DFT results

Nb2 O8 Ru1 W1 in Cmm2, (001) biaxial strain, ε = +1% | DFT (PBE) | volume: 11.6 Å3/atom
CeOTe in P3m1, -0.8% biaxial strain in the (11-20) plane | PET-OMat-S (machine-learned potential) | volume: 25.1 Å3/atom
Co4 Dy3 Sn4 in Immm | DFT (PBE) | volume: 20.1 Å3/atom
MgZn3O4 in Cm, +0.5% uniaxial strain along [001] | DFT (PBEsol) | volume: 11.9 Å3/atom
Ga2AlP3 in I-4m2, +0.75% biaxial strain in the (001) plane | GFN1-xTB (tight binding) | volume: 22.3 Å3/atom
Fe4 Ni3 Pt1 in P4/mmm | DFT (PBE) | volume: 12.1 Å3/atom
Co1 Ni1 Si2 in Pmn2_1, (100) biaxial strain, ε = -0.5% | DFT (PBE) | volume: 11.9 Å3/atom
B2 Ga1 N2 Sb1 in Cm | PET-OMAD-S (machine-learned potential) | volume: 15.1 Å3/atom
C1 Ge1 Pb1 Sn1 in P-4m2 | DFT (PBE) | volume: 24.2 Å3/atom
Zn3S2Se in Cc, -1.6% uniaxial strain along [100] | DFT (LDA) | volume: 19.3 Å3/atom
Ge3 O8 Sn1 in C2 | DFT (PBE) | volume: 16.3 Å3/atom
O8 Ti1 Zr3 in I-42m | DFT (r2SCAN) | volume: 11.1 Å3/atom